hydroxylated α-cristobalite SiO₂(101) (single silanols, 4.9 OH/nm²), Ga atom (bonded to 3 C, and to O of the surface) of intact adsorbed GaEt3, coverage 0.61 per nm² by HSE06 ΔSCF on r2SCAN+rVV10 geometries (remark: not checked against measurements) → core-level Ga 2p3/2 binding-energy shift (relative to Ga bonded to 3 C in gaseous GaEt3) -1.14 eV
C54-TiSi₂(001)/C54-TiSi₂(001) interface containing C at an areal density of 6.8 × 10¹⁴ atoms/cm², listed from the bottom up, close-packed rows parallel, with a the shortest axis and c the longest by r2SCAN meta-GGA (remark: this method missed its lab check; an idealized interface; a lower structure may exist) → work of separation for the easiest cleavage plane 2.08 J/m^2
alpha-Al₂O₃ in R-3c, rhombohedral, defect pair of the O vacancy and the O vacancy, in its lowest form at each charge by DD-r2SCAN (remark: not checked against measurements) → V_rel (q = +2, EF = VBM) 2.8 Å^3, relaxation volume in charge state +2 with the Fermi level at the conduction band minimum 18.9 Å^3, dΔE_f/dε for (001) in-plane biaxial strain (positive in tension), q = +2, εF = 0 at the VBM 95 meV/%, strain sensitivity of the defect formation energy under [100] uniaxial tensile stress, signed minimum over orientations (q = +2, Fermi level at VBM) 13 meV/%, max. dE_f/dε over orientations (uniaxial stress ∥ [100], tensile ε > 0, q = +2, EF = E_VBM) 60 meV/%
GaAs in F-43m, cubic, copper interstitial at an intrinsic-type stacking fault with (111) fault plane, charge +1, relative to its lowest site in the bulk on the polar fault's lower-energy side by PBEsol on rescaled r2SCAN geometries (VASP) (remark: not checked against measurements; uncertain by about 0.005 eV from the potential step across the fault) → relative defect energy ΔE at a site with 3 arsenic and 3 gallium neighbours, 0.1 Å from the fault mid-plane on the anion-face side -0.036 eV
a free-standing (101) film of 8 cation layers cut from polar orthorhombic (Pca21) HfO2, polar axis c, with 3 × (O added as a peroxide) on each face per 36 Å² cell by r2SCAN+rVV10 (remark: not checked against measurements) → relative energy of the parent bulk polymorph, referenced to bulk monoclinic P21/c 44.8 meV per cation
amorphous InGaZnO₄ cooled from the melt at 270 K/ps, O atom (bonded to 2 In and 1 Ga; 3.26 Å from the defect) at interstitial H (charge -1; as a hydroxyl; nearest metals Zn at 2.5 Å, In at 2.7 Å, Ga at 2.9 Å, In at 3.0 Å and In at 3.0 Å) by r2SCAN meta-GGA (remark: not checked against measurements; a learned potential made the glass; it may ionize in a larger cell; metals trap two of the electrons, and in HSE06 such forms are almost never as stable as charge +1; without the cell's charged background, about 0.2 eV higher per unit of positive charge; with the core hole its sign may differ) → initial-state O 1s core-level binding energy shift relative to the O average in the defect-free film -0.34 eV, O 1s binding energy shift in the initial-state approximation, relative to the same atom without the defect -0.07 eV
180° DW on (010) in o-ZrO₂ (Pca21), with the tetragonal pattern kept and the polar layers in register, strained across the polar axis by -1.5% along a and 0% along b by r2SCAN+rVV10 (remark: not checked against measurements) → calculated bandgap (of a single domain, on the supercell's k-mesh) 4.42 eV, calculated bandgap (with the walls, on the supercell's k-mesh) 4.41 eV, valence-band edge shift with respect to the single domain 0.04 eV, conduction band edge relative to a single domain's 0.03 eV
N(CH3)3 adsorbed on Al-terminated γ-TiAl(110) by rev-vdW-DF2 → d_min(N–Al), adsorbate N to surface Al 2.20 angstrom, C–N bond length in the adsorbate 1.48 angstrom
Si, defect pair of a monovacancy and Se at a substitutional site, charge +1, spin 1/2, about Cs symmetry, nucleus: Si with 4 Si at 2.34 to 2.38 Å, 5.92 Å from the atom with the most spin, mean of 2 alike by r2SCAN on HSE06 geometries → spin-up minus spin-down electron count in the atom's Voronoi cell 0.025 electrons
intermediate in the aqueous oxidation of the Si-Ge bond of SiF3-GeH3 (a cluster model of SiGe) by peracetic acid, 3 further explicit waters, etchant at 1 mol/L, multistep oxidation; at this point: adduct by B3LYP-D4/C-PCM → Si(central)–Ge(leaving) bond length 2.410 angstrom, length of the new Si-O bond 1.809 angstrom, angle of the new bond relative to the bond to the leaving group 85 deg
CH₂C + O → CHC + OH reaction with all species adsorbed on Rh(111) by optB88-vdW//rev-vdW-DF2 (remark: not checked against measurements) → reaction energy with each species adsorbed separately 0.72 eV
W_5 on clean β-Si₃N₄(0001), lowest form found, unreacted with the surface by r2SCAN+rVV10 (remark: this method missed its lab check; rests on an intact structure that is metastable against reacting with the surface; the surface is metastable, as it has a lower form; the flat form isn't level) → ΔE of fission into supported clusters of size 3 and 2 -0.91 eV
gaseous NiBr2⁻, doublet, anion of: nickel dibromide by ωB97X-D3(BJ) → harmonic vibrational frequency of mode 1 of 4 (ascending order) 72 cm⁻¹, harmonic vibrational frequency of mode 2 of 4 (ascending order) 87 cm⁻¹, harmonic vibrational frequency of mode 3 of 4 (ascending order) 177 cm⁻¹, harmonic vibrational frequency of mode 4 of 4 (ascending order) 327 cm⁻¹
amorphous indium zinc oxide with an atomic In:Zn ratio of 1:3, O atom (bonded to 4 Zn; 4.00 Å from the defect) at interstitial H (charge +1; as a hydroxyl; nearest metals Zn at 2.4 Å, Zn at 2.5 Å, Zn at 2.6 Å, In at 2.7 Å and Zn at 2.8 Å) by r2SCAN meta-GGA (remark: not checked against measurements; a learned potential made the glass; includes a lasting rearrangement of the glass; without the cell's charged background, about 0.2 eV higher per unit of positive charge; with the core hole its sign may differ) → initial-state O 1s core-level binding energy shift relative to the O average in the defect-free film -0.31 eV, O 1s binding energy shift in the initial-state approximation, relative to the same atom without the defect 0.05 eV
reaction Ta(SH)₃(g) → Ta(SH)₂(g) + SH(g) by ωB97M-V//ωB97X-D3(BJ) (remark: not checked against measurements; a ground state's spin is unsure; the neutral has a lower form) → dissociation energy at 0 K 3.78 eV
N vacancy near the interface of Si₃N₄ deposited on the polar faces of Al₀.₂₅Ga₀.₇₅N, 3.3 Å into the Al0.25Ga0.75N from interface 2, the N face, (000-1), of Al0.25Ga0.75N against Si3N4, at a site bonded to 1 Al + 3 Ga by r2SCAN meta-GGA (remark: one site in one model; the same calculation in HSE06 missed its lab check) → effective U for charge state +1 2.31 eV, effective U for charge state 0 -0.50 eV, effective U for charge state -1 1.52 eV